First-principles data

Crystal, System, Functional, Mg-O(carboxyl) bond order (Wiberg), Bond order between magnesium and coordinated OH⁻ from Wiberg analysis, Wiberg bond index for Mg–O(aqua)
[Mg(C2H3O2)(OH)(H2O)4] in water, "octahedral, singlet, ligand bound by 1 carboxyl O; ligand, in any protonation state: acetate", ωB97M-V/SMD//B3LYP-D4 with no outer waters, 0.10, 0.15, 0.08